fluorinated m-ZrO₂(1̄11) with 18.0 F/nm², reaction Zr* + 4 F* + 2 C2H6(g) → Zr vacancy + ZrF2(C2H5)2(g) + 2 HF(g) at a top Zr atom (originally bonded to already come out onto the surface, 6.4 Å from its site, and has 6 F), rebuilt surface geometry, in-plane cell area 1.33 nm² by rev-vdW-DF2//r2SCAN+rVV10 (remark: r2SCAN+rVV10 missed its lab check on which materials etch; the surface has many rebuilt forms, and lower ones may exist; the surface is metastable, as it has a lower form) → overall reaction energy per atom removed 6.91 eV
the reaction Mo(N(CH3)2)4* + H* → Mo(N(CH3)2)3* + HN(CH3)2* on Mo(110) by harmonic transition-state theory on r2SCAN+rVV10//rev-vdW-DF2 (remark: the same calculation in rev-vdW-DF2 missed its lab check on barriers) → log10 of the forward rate constant in s⁻¹ (200 °C, per site at unit coverages) -2.4, log10 of the forward rate constant in s⁻¹ (300 °C, per site at unit coverages) 0.3, log10 of the forward rate constant in s⁻¹ (400 °C, per site at unit coverages) 2.2, log10 of the backward rate constant in s⁻¹ (300 °C, per site at unit coverages) -6.4
second intermediate in the aqueous cleavage of the Si-O bond of Si(OSiH3)2(OCH3)-OSiH3 (a cluster model of SiO2) by acid hydrolysis with H3O⁺, 3 further explicit waters, etchant at 1 mol/L, associative path; at this point: adduct by ωB97M-V/SMD//B3LYP-D4 → Si-O Wiberg bond order (bond to the leaving group) 0.36, intrinsic atomic orbital charge on the central Si 1.88 e, intrinsic atomic orbital charge on the leaving O -0.83 e
α-cristobalite SiO2(101) with 4.9 single silanols per nm², etch step (*O)SiF3 + HCl(g) → *OH + SiClF3(g) (HCl breaking the last Si-O back bond; once the site has reacted with 2 HF), 1.63 nm² cell by transition-state theory on ωB97M-V//r2SCAN+rVV10 (remark: r2SCAN+rVV10 missed its lab check on barriers) → log10 of the rate of crossing the barrier in s⁻¹ (from the gas at 1 Torr, per free site, 25 °C) -15.1, log10 of the rate of crossing the barrier in s⁻¹ (from the gas at 1 Torr, per free site, 250 °C) -7.8, log10 of the rate of crossing the barrier in s⁻¹ (from the gas at 1 Torr, per free site, 600 °C) -3.9, log10 of the rate constant of crossing the barrier in s⁻¹ (from the adsorbed state, 25 °C) -11.9, log10 of the rate constant of crossing the barrier in s⁻¹ (from the adsorbed state, 250 °C) -1.8, log10 of the rate constant of crossing the barrier in s⁻¹ (from the adsorbed state, 600 °C) 3.5
reaction MnI(CO)(g) + e⁻ → Mn(CO)(g) + I⁻(g) by B2GP-PLYP-D3(BJ)//ωB97X-D3(BJ) (remark: not checked against measurements; spin-contaminated; a ligand is only loosely held, with no true bond) → thermochemical threshold energy at 0 K -0.42 eV
H-terminated Si(100)-(2×1), one H per dimer atom, after substituting Br for 0.8 H per nm², removal of one surface atom as SiBr(g), A = 1.18 nm² per surface cell by RPBE//r2SCAN+rVV10 (remark: not checked against measurements; an upper bound) → removal energy (at the easiest site found, with any ligands taken from the surface) 5.29 eV
gas-phase abstraction from TaI₅ by SiCl₃ to form TaI₄ and SiCl₃I by PW6B95-D3(BJ)//ωB97X-D3(BJ) (remark: the same calculation in ωB97M-V missed its lab check on transition metals' reaction enthalpies; strong spin-orbit coupling is left out) → reaction enthalpy at 298 K -111.4 kJ/mol
YAl₃N₄ in Cm, C at the Al position (CAl), atomically ordered alloy, substitution at the 2a Wyckoff site, 4 neighbouring N atoms, average site–N distance 1.96 Å, atoms exchanged with the pure elements by r2SCAN with HSE06 band edges (remark: not checked against measurements) → formation energy with Fermi level in mid gap 4.86 eV, most stable charge with Fermi level in mid gap 1 e
aqueous oxidation of the Si-H bond of Si(OH)-H on an edge of a ten-atom cage cut from silicon and capped with H, as on a (100) face (a cluster model of silicon) by HO2⁻, extra explicit H2O: 3, etchant: 1 mol/L, reaction type: multistep oxidation by ωB97M-V/SMD//B3LYP-D4 (remark: this method missed its lab check; probably too high, as this functional overestimates saddles with a long O-O bond) → Gibbs energy of the second transition state relative to the separated reactants (H-O forms, Si-H breaks, O-O breaks and H transfer, 25 °C) 49.0 kJ/mol
reaction Mg(SH)(g) → Mg(g) + SH(g) by CCSD(T)//ωB97X-D3(BJ) (remark: not checked against measurements) → bond dissociation energy at 0 K 1.97 eV
β-Si₃N₄(0001) surface with OH and NH densities of 6.0 and 6.0 nm⁻², respectively, 3-hexyne adsorbed, in-plane cell area 1.50 nm², pressure of the gas 10 Pa by transition-state theory on ωB97M-V//r2SCAN+rVV10 (remark: not checked against measurements; the slab has a lower form) → log10 of the equilibrium fractional coverage by the intact molecule, ignoring reactions (250 °C) -6.9
low-density a-InGaZnO₄ (4.75 g/cm³) with interstitial O, charge -2, as an oxide ion, with O bonded to Ga at 1.91 Å, In at 2.17 Å, In at 2.21 Å, Zn at 2.34 Å by r2SCAN (remark: a learned potential made the glass) → highest harmonic wavenumber of the defect's atoms, with the host held 581 cm-1, Bader charge of that O -1.34 e
bare C54-TiSi2(001), C atom (in C8H21N2Si; bonded to N and 3 C; one of 2 alike) of reacted SiH2(NHtBu)2 (split into C8H21N2Si (on Si and Ti) and H (on Si)), coverage 0.64 per nm² by r2SCAN ΔSCF on r2SCAN+rVV10 geometries (remark: not checked against measurements; the thin slab distorts; the surface is metastable, as it has a lower form; other products may be lower) → initial-state part of the C 1s shift (relative to C bonded to N and 3 C in gaseous SiH2(NHtBu)2, after adding the adsorbate-free surface's work function) 0.99 eV
complex of Ta(SiCl₃)Cl₄ with SiCl₄ resulting from gas-phase silyl group transfer between TaCl₅ and Si₂Cl₆, spin-zero state by ωB97X-D3(BJ) → Ta-Cl distance (bond that the reaction breaks) 4.01 Å, Ta-Cl Mayer bond order (bond that the reaction breaks) 0.03, Si-Si distance (bond that the reaction breaks) 4.42 Å, Si-Si Mayer bond order (bond that the reaction breaks) 0.00, Ta-Si distance (bond that the reaction forms) 2.56 Å, Ta-Si Mayer bond order (bond that the reaction forms) 0.87
monoclinic gallium(III) oxide, Co at the Ga position (CoGa), neutral defects on octahedrally coordinated Ga sites at 1×10²⁰ cm⁻³, orientation-averaged by r2SCAN + T-matrix and Boltzmann transport (remark: this method missed its lab check; probably a little high, from the phonon mesh) → reduction of the lattice thermal conductivity at 300 K 3.9 %, added thermal resistivity at 300 K 2.1 m K/kW
peroxide O-O bond arising from self-trapping of holes (net charge +2) in the amorphous In₂O₃ network, VBM-site average by HISS (remark: a learned potential made the glass; not checked against measurements, and a related check on crystals missed) → transition level below conduction band (+2/0) 1.53 eV, transition level above valence band (+2/0) 1.40 eV
an isolated pair of neutral He and Sr atoms, lowest electronic state found, spin-unrestricted by scalar-relativistic MP2 (remark: unlike r2SCAN's) → net number of unpaired spins (0.07 Å apart) 2, net number of unpaired spins (0.1 Å apart) 0.00, net number of unpaired spins (0.125 Å apart) 0.00, net number of unpaired spins (0.15 Å apart) 0.00, net number of unpaired spins (0.4 Å apart) 0.00, net number of unpaired spins (0.45 Å apart) 0.00
alpha-aluminum oxide in R3̄c, vanadium at the Al position, charge +2, atom: Al with 6 O at 1.81 to 2.09 Å, 2.9 Å from the defect by r2SCAN → Bader charge of Al (ground state) 2.51 e, change in the Bader charge of Al (from the perfect crystal) 0.00 e
wurtzite zinc(II) oxide in P6₃mc, C at the Zn position (CZn), charge state +2, off-center C, free-carrier scattering neglected, defect concentration 1×10²⁰ cm⁻³ by HSE06 (partly with r2SCAN force constants) + T-matrix and Boltzmann transport (remark: the same calculation in r2SCAN missed its lab check on dopants that give free carriers; the defect's scattering is probably a little low; rough, as an atom is too loosely held to be harmonic) → mean phonon-defect scattering rate (1.5 THz) 190 ns⁻¹, mean phonon-defect scattering rate (2 THz) 140 ns⁻¹, mean phonon-defect scattering rate (3 THz) 120 ns⁻¹, mean phonon-defect scattering rate (4 THz) 130 ns⁻¹
initially bare m-HfO₂(1̄11) at an oxygen replacement density of 0.8 nm⁻², with 2 F taking the place of each O, A = 1.31 nm² per surface cell by r2SCAN+rVV10 (remark: from a provisional projection) → mean F-Hf ICOHP (added F bonded to 1 Hf) -5.14 eV, mean F-Hf bond order ICOBI (added F bonded to 1 Hf) 0.55
gaseous HfH2F2, name: difluorodihydridohafnium by ωB97M-V//ωB97X-D3(BJ) → Hf 5d share of the extra electron's orbital in the relaxed anion 73 %, Hf 6s share of the extra electron's orbital in the relaxed anion 14 %, share of the extra electron's orbital in the relaxed anion that lies outside the free atoms' occupied shells 11 %, root-mean-square radius of the extra electron's orbital in the relaxed anion 1.8 Å
Hf2Si in I4/mcm by r2SCAN (remark: not checked against measurements) → Schottky defect formation energy per formula unit (defects far apart) 10.79 eV, antisite pair formation energy (defects far apart) 6.62 eV, Hf Frenkel pair formation energy (defects far apart) 11.65 eV, Si Frenkel pair formation energy (defects far apart) 7.42 eV
hexagonal gallium(III) nitride, H interstitial defect next to Ca at the Ga position (Hᵢ–Ca_Ga), net spin moment: 1 μB for charge +1, 0 μB for charge 0 by HSE06 → mass-weighted displacement ΔQ between the charge states (+1/0) 1.88 amu^½ Å, largest displacement of an atom between the charge states (+1/0) 0.15 Å
Cu substituting for Ru at the coincidence interface of RuAl(110) with Ti-terminated TiN(111), substituting on the most compressed Ru site, one solute atom per 1.64 nm², matched at 13:21 surface cells, rotated by 11.3°, TiN strained by 1.7% and -1.2% by r2SCAN (remark: not checked against measurements; an idealized interface, with no sites tried inside the TiN) → segregation energy from a substitutional site in bulk RuAl (negative if bound) 0.09 eV
lead-doped germanium (Fd-3m) with a substitutional dopant concentration of 6.8×10²⁰ cm⁻³ (1.56 at.%), periodic dopants in the neutral charge state, undoped r2SCAN lattice vectors, spin-orbit effects omitted, bottom of the conduction band taken at L by r2SCAN (remark: not checked against measurements) → shift on doping of the lowest level into which the conduction band edge splits -0.001 eV, spectral weight of the lowest level into which the conduction band edge splits 74 %, shift on doping of the second-lowest level into which the conduction band edge splits 0.054 eV, spectral weight of the second-lowest level into which the conduction band edge splits 19 %
bare Ru(0001) surface, reaction [C2F3O2]* + HfCl4 → Cl* + [C2F3O2]HfCl3* at a full inhibitor layer of CF3COOH (bound by CF3COOH → C2O2F3* + ½ H2; 6.3 per nm²), slab cell with a surface area of 1.57 nm² by optB88-vdW//r2SCAN+rVV10 (remark: not checked against measurements; a higher saddle may lie on the way; from a constrained structure, not a true saddle) → transition-state energy (relative to the separated reactants) 1.72 eV, activation barrier (from the adsorbed state) 2.16 eV
SiO₂/Si₃N₄ interface, N atom (bonded to 4 Si at 1.79 to 1.83 Å; 1.8 Å from the defect's centre; 5.6 Å into the amorphous Si3N4 from the interface) at a Si dangling bond (backed by three N) (charge +1; 6.4 Å into the amorphous Si3N4 from the interface) in a stack by PBEsol ΔSCF on HSE06 geometries (remark: atoms' shifts narrowly missed their lab check; one small model of the interface) → core-level N 1s binding-energy shift (relative to the same atom without the defect) 1.97 eV, initial-state part of the N 1s shift (relative to the same atom without the defect) 2.09 eV, final-state (screening) part of the N 1s shift (relative to the same atom without the defect) -0.12 eV
IrAl in Pm3̄m, (110) antiphase boundary, fault vector 1/2[11̄1], after lateral relaxation from the ideal structure, 3% tensile strain normal to the plane, including work against the constant stress by r2SCAN (remark: rough) → expansion normal to the fault 0.20 Å
tantalum disilicide (TaSi₂) in P6₄22, (101̄1) facet, outer planes as cut: Si/Si/Si/TaSi at depths of 0.0/0.1/0.7/1.2 Å by rev-vdW-DF2 (remark: not checked against measurements) → surface energy (at mid-range chemical potentials) 2.17 J/m2, surface energy (Si-poor limit) 2.23 J/m2, surface energy (Si-rich limit) 2.11 J/m2
the Σ7 (111) twist grain boundary in fcc Rh by r2SCAN → radius of the largest interstitial hole, to the nearest nucleus 1.92 Å
cobalt aluminide (CoAl) in Pm3̄m by r2SCAN+rVV10 on rescaled r2SCAN geometries (remark: run without spin, though r2SCAN would give the crystal moments) → formation energy -0.56 eV/atom [measured: formation enthalpy = -26.4 kcal/mol (298 K)]
amorphous In-Ga-Zn oxide (In:Ga:Zn = 5:1:3), O atom (bonded to 4 In; to 3 In and 1 Zn without the defect; 2.63 Å from the defect) at interstitial H (charge -1; as H on metal; nearest metals Zn at 1.7 Å, In at 1.9 Å, In at 2.9 Å, Zn at 3.1 Å and In at 3.5 Å) by LAK on r2SCAN geometries (remark: such values missed their lab check; a learned potential made the glass; usually not the lowest form at this charge; includes a lasting rearrangement of the glass) → quadrupole coupling C_Q of ¹⁷O 3.86 MHz